DFT results

We ran DFT (r2SCAN) on ordered Zr1.5Ti0.5CSe in P3m1, #156 and found that its Fermi-level DOS projected onto Zr 4d orbitals (per eV per Zr atom) is 0.28, its Fermi-level DOS projected onto Ti 3d orbitals (per eV per Ti atom) is 0.59, its Fermi-level DOS projected onto C 2p orbitals (per eV per C atom) is 0.026 and its Fermi-level DOS projected onto Se 4p orbitals (per eV per Se atom) is 0.024.

We ran DFT (r2SCAN) on Ca2Ag7Zn in P-4m2 and found that its interband part of Im ε(ω) at a photon energy of 3 eV is 2.6 and its interband part of Im ε(ω) at a photon energy of 5 eV is 4.0.

When Ni2HTeO6 in P1, #1 is calculated with r2SCAN+U, the calculated Eg (direct) is 0.83 eV and the calculated Eg (with SOC) is 0.80 eV.

When the Mg-Ag-Zn compound Mg6Ag5Zn in P2/m, #10 is calculated with DFT (r2SCAN), the resistivity–mean free path product along the worst axis is 11.4 ×10⁻¹⁶ Ω m².

When the Fe-Pd compound FePd in Pmma, #51 is calculated with DFT (r2SCAN), the density of states at the Fermi level is 0.62 per eV per atom.

When strontium magnesium nitride (Sr2MgN2) in Ibam, #72 is calculated with DFT (r2SCAN), the mean net atomic charge of Sr from Bader analysis is 1.37 e, the mean net atomic charge of Mg from Bader analysis is 1.64 e and the mean net atomic charge of N from Bader analysis is -2.19 e.

We ran DFT (r2SCAN) on Ca2Ag3Al5 in Ibam and found that its average volume of calcium atoms by Bader partitioning is 14.7 Å3, its average volume of silver atoms by Bader partitioning is 30.5 Å3 and its average volume of aluminum atoms by Bader partitioning is 16.9 Å3.

Experiment gives BaSO3 (P21/m) a density of 4.44 g/cm³. When BaSO3 in P21/m is calculated with DFT (r2SCAN), the energy above the ground-state hull is 86 meV atom⁻¹, the cohesive energy per atom is 5.07 eV per atom and the crystallographic density Dx is 4.41 g/cm3.

When rock-salt BiHo is calculated with r2SCAN+rVV10, the real part of the dielectric constant at a wavelength of 633 nm is 9.6 and the dielectric loss factor ε″ at 633 nm wavelength is 13.

We ran DFT (r2SCAN) on the Mn-Pt-Zn compound MnPt3Zn2 in P4/mmm, #123 and found that its Zn NQCC (absolute value) is 6.34 MHz and its highest pure quadrupole resonance frequency of zinc is 1.90 MHz.

We ran r2SCAN+rVV10 shifted to the HSE06 gap on AgGaI4O12 in P-1, #2 and found that its RI (long-wavelength limit) is 2.08, its high-frequency dielectric constant is 4.34, its real refractive index (589 nm) is 2.14, its Δn (long-wavelength limit) is 0.152, its 589 nm birefringence is 0.169 and its νd is 25.

We ran DFT (r2SCAN) on potassium gadolinium copper oxide (KGdCuO3) in C2/m, #12 and found that its mean local plus induced spin moment per Gd atom is 6.99 μ_B and its mean local plus induced spin moment per Cu atom is 0.61 μ_B.